[CCSD(T)//ωB97X-D3(BJ)] gas-phase reaction e + GeH2(SiH3) → SiH3⁺ + GeH2 + 2e (remark: not checked against measurements): thermochemical threshold energy at 0 K = 10.15 eV
[transition-state theory on r²SCAN+rVV10] OH-terminated amorphous SiO2 (4.1 OH nm⁻²), reaction O-H* + SiH2I2 → O-SiHI2* + H2, 1.45 nm² cell, gas at 10 Pa (remark: this method missed its lab check on sticking probabilities; one patch of a glass that a learned potential made; the slab has a lower form; with estimated vibrations): log10 of the net rate per site in s⁻¹, ignoring competing reactions (150 °C) = -8.4, log10 of the net rate per site in s⁻¹, ignoring competing reactions (250 °C) = -7.0, log10 of the net rate per site in s⁻¹, ignoring competing reactions (350 °C) = -6.1, log10 of the net rate per site in s⁻¹, ignoring competing reactions (450 °C) = -5.4
[DFT (LDA)] cation–anion codoped Pca2₁ ZrO2 (Ta on 12.5% of cation sites, N on 6.25% of anion sites), stress-free, one quasi-random Zr28Ta4O60N4 cell, lowest unconstrained path found for polarization reversal in 32 formula units (remark: not checked against measurements): switching barrier = 40.8 meV per formula unit
[B2GP-PLYP-D3(BJ)//ωB97X-D3(BJ)] gas-phase dissociative ionization e⁻ + InHMeCl → InMeCl + H⁺ + 2 e⁻ (remark: not checked against measurements): thermochemical threshold energy at 0 K = 16.35 eV
[r²SCAN+rVV10] bare monoclinic-phase HfO2 (-111) substrate, Cl atom (bonded to Hf of the surface) of the adsorbed product of the step HfCl3* → HfCl2* + Cl* (earlier: HfCl4 dissociates at its bond to Cl), coverage 0.76 per nm² (remark: the product may have lower forms): bond length Cl-Hf (to the surface) = 2.38 Å, height above the adsorbate-free surface's top heavy atom = 1.4 Å
[optB88-vdW//r²SCAN+rVV10] amorphous Si2N2O with 1.7 NH2, 3.4 OH and 3.4 NH per nm², reaction N-H* + Si3H8 → N-SiH(SiH3)2* + H2, 1.18 nm² cell (remark: not checked against measurements; its edge-sharing tetrahedra may be unusually reactive; one patch of a glass that a learned potential made; the slab has a lower form): reaction energy (from the separated reactants to the adsorbed products) = -0.85 eV, reaction energy (from the separated reactants to the separated products) = -0.79 eV, desorption energy of the gaseous product = 0.06 eV
[transition-state theory on ωB97M(2)//PBE0-D3(BJ)] gas-phase reaction Ti(NEtMe)4 → TiH(NEtMe)3 + MeN=CHMe (remark: not checked against measurements): log10 of the high-pressure rate constant in s⁻¹ (200 °C) = -8.0, log10 of the high-pressure rate constant in s⁻¹ (300 °C) = -4.4, log10 of the high-pressure rate constant in s⁻¹ (400 °C) = -1.9
[transition-state theory on rev-vdW-DF2//r²SCAN+rVV10] clean TiN(100), reaction [C6H5N]H* + Ru(EtCp)(dmpd) → [C6H5N]Ru(EtCp)* + Hdmpd (Ru(EtCp)(dmpd) = (2,4-dimethylpentadienyl)(ethylcyclopentadienyl)ruthenium) at a full inhibitor layer of aniline (bound by aniline → C6H6N* + ½ H2; 4.5 per nm²), 1.78 nm² cell, gas at 10 Pa (remark: not checked against measurements; from a constrained structure, not a true saddle; its electronic state is in doubt; with estimated vibrations): log10 of the rate constant of the reaction from the adsorbed state in s⁻¹ (250 °C) = -56.0
[optB88-vdW//rev-vdW-DF2] reaction CN* → C* + N* on Rh(111) precovered with 5.0 CH3C per nm², 1.01 nm² cell (remark: not checked against measurements): reaction energy (each species adsorbed separately) = 0.18 eV
[scalar-relativistic MP2] carbon–strontium neutral-atom pair in isolation, lowest electronic state found, head-on collision, by centre-of-mass energy (remark: not checked against measurements): distance of closest approach (at 1000 eV) = 0.3931 Å, distance of closest approach (at 3000 eV) = 0.2454 Å
[HISS] V_O near the m-HfO2(001)/a-SiO2 interface, 4.6 Å into the amorphous SiO2 from interface 2, at a site bonded to 2 Si (remark: one site in one model; a metastable level in HSE06; not converged with the cell's size; the same calculation in HSE06 missed its lab check): transition level above valence band of monoclinic HfO2 (+2/+1) = 2.67 eV
[RPBE + defect scattering theory] PtSi (Pnma), W-for-Si substitution (W_{Si}) (remark: not checked against measurements; the crystal distorts easily, so it may depend on the cell): residual resistivity in the dilute limit (averaged over directions) = 58.0 μΩ cm per at.%